Simulation summary

At the DD-PBE0 on HSE06 geometries level, interstitial O in AlN (charge -1, spin 1/2, about Cs symmetry, nucleus: Al with 4 N at 1.77 to 1.91 Å, 1.77 Å from the atom with the most spin) (remark: this charge is never the stable one; the isotropic part lacks core polarization) shows an a_iso(²⁷Al) of -28.2 MHz and a ²⁷Al anisotropic hyperfine constant b (A∥ = a + 2b) of 2.11 MHz.
At the r2SCAN on HSE06 geometries level, a Mg-on-Al substitution in α-Al2O3 [No. 167] (charge 0, spin 1/2, about C1 symmetry, nucleus: Al with 6 O at 1.83 to 1.98 Å, 1.87 Å from the atom with the most spin) (remark: the isotropic part lacks core polarization) shows an a_iso(²⁷Al) of -20.8 MHz and a ²⁷Al anisotropic hyperfine constant b (A∥ = a + 2b) of 0.60 MHz.
According to r2SCAN on HSE06 geometries, an Al–F defect pair (Al_Si–F_i) in low quartz (SiO2) (charge +1, spin 1/2, about C1 symmetry, nucleus: Al with 4 O at 1.66 to 1.86 Å, part of the defect, 1.74 Å from the atom with the most spin) (remark: a lower, rearranged state exists; HSE06, which gave the structure, may spread the hole too far; the isotropic part lacks core polarization) has an a_iso(²⁷Al) of -28.3 MHz and a ²⁷Al anisotropic hyperfine constant b (A∥ = a + 2b) of 0.62 MHz.
At the r2SCAN on HSE06 geometries level, Al on Si's site next to interstitial C in diamond cubic Si [Fd-3m] (charge 0, spin 1/2, about C2v symmetry, nucleus: Al with 1 C at 1.88 Å and 2 Si at 2.35 Å, part of the defect, 1.88 Å from the atom with the most spin) (remark: the isotropic part lacks core polarization) shows an a_iso(²⁷Al) of -34.6 MHz and a ²⁷Al anisotropic hyperfine constant b (A∥ = a + 2b) of 0.90 MHz.
According to r2SCAN on HSE06 geometries, an Al–vacancy defect pair (Al_Sn–V_O) in rutile SnO2 (charge +2, spin 1/2, about Cs symmetry, nucleus: Al with 5 O at 1.79 to 2.03 Å, part of the defect, 2.03 Å from the atom with the most spin) (remark: the isotropic part lacks core polarization) has an a_iso(²⁷Al) of -16.6 MHz and a ²⁷Al anisotropic hyperfine constant b (A∥ = a + 2b) of 0.76 MHz.
According to PBEsol on HSE06 geometries, an Al-on-Zr substitution in ordered Hf0.5Zr0.5O2 [No. 7] (polar orthorhombic phase, Hf and Zr in alternate (001) planes, charge +1, spin 1, about C1 symmetry, nucleus: Al with 6 O at 1.90 to 2.03 Å, part of the defect, 1.95 Å from the atom with the most spin) (remark: a lower, rearranged state exists; the isotropic part lacks core polarization) has an a_iso(²⁷Al) of -17.7 MHz and a ²⁷Al anisotropic hyperfine constant b (A∥ = a + 2b) of -0.18 MHz.
According to r2SCAN on HSE06 geometries, an Al–vacancy defect pair (Al_Zn–V_Zn) in ZnO (charge 0, spin 1/2, about C1 symmetry, nucleus: Al with 4 O at 1.73 to 1.80 Å, part of the defect, 5.26 Å from the atom with the most spin) (remark: the isotropic part lacks core polarization) has an a_iso(²⁷Al) of -0.31 MHz and a ²⁷Al anisotropic hyperfine constant b (A∥ = a + 2b) of 0.10 MHz.